DFT results

NiSi (Pnma), In on Ni's site / PBEsol (remark: not checked against measurements) / formation energy above that of the most favorable In site, at the Ni-rich extreme where the formation energy of a native defect falls to zero: 3.93 eV / formation energy above that of the most favorable In site, at the Si-rich extreme where the formation energy of a native defect falls to zero: 0.00 eV / formation energy relative to the most stable In site, at the midpoint of the chemical potential range: 1.87 eV
amorphous SiO₂ with 4.1×10¹⁴ OH/cm², reaction O-H* + TiI4 → O-TiI3* + HI, 1.45 nm² supercell, gas pressure 10 Pa / transition-state theory on r2SCAN+rVV10 (remark: this method missed its lab check on sticking probabilities; a lower path may exist; one patch of a glass that a learned potential made; the slab has a lower form) / Arrhenius activation energy E_a with the adsorbed state as initial state, T = 250 °C: 0.34 eV / log10 of the pre-exponential factor for the reaction from the adsorbed state in s⁻¹ at 250 °C: 12.3 / log10[k(250 °C)/s⁻¹] for the adsorbed precursor state reacting: 9.0 / log10 of the reverse rate constant in s⁻¹ at 250 °C: 7.2 / base-10 logarithm of the reactive sticking coefficient, 250 °C: -2.6